Computed values

Formula & Space group & System & Functional & Remark & Electron effective mass [m₀] \\
\hline
Bi₃SbS₆ & Cm & - & rev-vdW-DF2 & - & 0.22 \\
CsTlSnF₆ & P3m1 & - & GGA-PBE & doubtful & 1.53 \\
SiGe₃N₄O₂ & P1 & - & GGA-PBEsol & - & 0.38 \\
NaLiLa₂Ti₄O₁₂ & I4/mmm & - & r²SCAN & doubtful & 0.66 \\
SnGeSi₂O₈ & Imm2 & - & r²SCAN & - & 0.33 \\
MgZn4S5 & R3m & - & PBE+D4 & - & 0.18 \\
WMoSe₂Te₂ & - & sheet & GGA-PBEsol & - & 0.46 \\
HfGeSi₄N₈ & I-4 & - & GGA-PBEsol & - & 0.52 \\